At the DFT-HSE06 level, In3GaAlAs5 (R3m, rhombohedral) shows a calculated minimum direct band gap of 0.617 eV and a harmonic mean of the directional hole effective masses of 0.118 m_e.